Simulation summary

formula & system & functional & result \\
\hline
fourth transition state in the aqueous cleavage of the Si-O bond of SiF3-OSi(OH)3 (a cluster model of SiO2) by HO2⁻ (keeping its O-O bond) & 3 further explicit waters, etchant at 1 mol/L, associative path; at this point: 2 H transfers & ωB97M-V/SMD//B3LYP-D4 & Wiberg bond index of the Si–O bond to the leaving group 0.49; charge of the central Si in Knizia's intrinsic atomic orbital scheme 1.91 e; q_IAO(leaving O) -1.00 e \\
third intermediate in the aqueous cleavage of the Si-O bond of Si(OH)F2-OSi(OH)3 (a cluster model of SiO2) by HF2⁻ with NH4⁺ & 3 further explicit waters, etchant at 1 mol/L, its parts already together, associative path; at this point: adduct & ωB97M-V/SMD//B3LYP-D4 & Wiberg bond index of the Si–O bond to the leaving group 0.34; charge of the central Si in Knizia's intrinsic atomic orbital scheme 1.98 e; q_IAO(leaving O) -0.85 e \\
third transition state in the aqueous cleavage of the Si-O bond of Si(OH)2F-OSi(OH)3 (a cluster model of SiO2) by HF with HCl & 3 further explicit waters, etchant at 1 mol/L, its parts already together, associative path; at this point: Si-O breaks & ωB97M-V/SMD//B3LYP-D4 & Wiberg bond index of the Si–O bond to the leaving group 0.26; charge of the central Si in Knizia's intrinsic atomic orbital scheme 2.01 e; q_IAO(leaving O) -0.87 e \\
first transition state in the aqueous cleavage of the Si-O bond of SiF2-O in the ring SiF2O(SiH2O)2 (a cluster model of strained SiO2) by F⁻ & 3 further explicit waters, etchant at 1 mol/L, associative path; at this point: Si-F forms & ωB97M-V/SMD//B3LYP-D4 & Wiberg bond index of the Si–O bond to the leaving group 0.73; charge of the central Si in Knizia's intrinsic atomic orbital scheme 2.02 e; q_IAO(leaving O) -1.02 e; Wiberg bond order (WBO) of the forming silicon–fluorine bond 0.16 \\
reaction intermediate for Si–O bond cleavage by OH⁻ in the SiO₂ cluster model Si(OSiH₃)₂Cl-OSiH₃ in aqueous solution & 3 further explicit waters, etchant at 1 mol/L, associative path; at this point: adduct & ωB97M-V/SMD//B3LYP-D4 & Wiberg bond index of the Si–O bond to the leaving group 0.55; charge of the central Si in Knizia's intrinsic atomic orbital scheme 1.72 e; q_IAO(leaving O) -1.00 e \\
aqueous Si(OH)3-OSiH3 & before any attack on the bond shown by the dash & ωB97M-V/SMD//B3LYP-D4 & Wiberg bond index of the Si–O bond to the leaving group 0.72; charge of the central Si in Knizia's intrinsic atomic orbital scheme 1.97 e; q_IAO(leaving O) -1.03 e; ε_HOMO -11.136 eV; ε_LUMO (orbital may be diffuse) 0.590 eV \\
second transition state in the aqueous cleavage of the Si-O bond of Si(CH3)3-OSiH3 (a cluster model of a low-k organosilicate) by acetic acid & 3 further explicit waters, etchant at 1 mol/L, associative path; at this point: Si-O breaks and H transfer & ωB97M-V/SMD//B3LYP-D4 & Wiberg bond index of the Si–O bond to the leaving group 0.37; charge of the central Si in Knizia's intrinsic atomic orbital scheme 1.48 e; q_IAO(leaving O) -0.96 e \\
the first intermediate in the aqueous cleavage of the Si-O bond of Si(OSiH3)F2-OSiH3 (a cluster model of SiO2) by H2PO4⁻ & 3 further explicit waters, etchant at 1 mol/L, associative path; at this point: adduct & ωB97M-V/SMD//B3LYP-D4 & Wiberg bond index of the Si–O bond to the leaving group 0.70; charge of the central Si in Knizia's intrinsic atomic orbital scheme 1.94 e; q_IAO(leaving O) -1.02 e \\
second transition state in the aqueous cleavage of the Si-O bond of SiF2-O in the ring SiF2O(SiH2O)4 (a cluster model of SiO2) by F⁻ & 3 further explicit waters, etchant at 1 mol/L, associative path; at this point: Si-O forms & ωB97M-V/SMD//B3LYP-D4 & Wiberg bond index of the Si–O bond to the leaving group 0.65; charge of the central Si in Knizia's intrinsic atomic orbital scheme 1.97 e; q_IAO(leaving O) -1.02 e; Wiberg bond order (WBO) of the forming silicon–oxygen bond 0.07 \\
second transition state in the aqueous cleavage of the Si-O bond of Si(OSiH3)2F-OSiH3 (a cluster model of SiO2) by two HF & 3 further explicit waters, etchant at 1 mol/L, its parts already together, associative path; at this point: 2 H transfers & ωB97M-V/SMD//B3LYP-D4 & Wiberg bond index of the Si–O bond to the leaving group 0.46; charge of the central Si in Knizia's intrinsic atomic orbital scheme 1.95 e; q_IAO(leaving O) -0.92 e \\
transition state 2 of the Si(OH)₂F-OSiH₃ + H₂F₃⁻ reaction in aqueous solution (Si–O scission, cluster model of SiO₂) & 3 further explicit waters, etchant at 1 mol/L, associative path; at this point: Si-O breaks and 2 H transfers & ωB97M-V/SMD//B3LYP-D4 & Wiberg bond index of the Si–O bond to the leaving group 0.23; charge of the central Si in Knizia's intrinsic atomic orbital scheme 2.00 e; q_IAO(leaving O) -0.88 e \\
intermediate in the aqueous cleavage of the Si-O bond of Si(OH)3-OH by H2PO4⁻ & 3 further explicit waters, etchant at 1 mol/L, associative path; at this point: adduct & ωB97M-V/SMD//B3LYP-D4 & Wiberg bond index of the Si–O bond to the leaving group 0.34; charge of the central Si in Knizia's intrinsic atomic orbital scheme 1.88 e; q_IAO(leaving O) -0.70 e \\